r2SCAN+D3(BJ)-ATM predicts that MgZnSeS (Cc) (remark: doubtful: it includes the strain energy of another functional's geometry) has an enthalpy of mixing ΔH_mix from the I-42d end members MgZnSe2 and MgZnS2 of 4.173 meV atom⁻¹.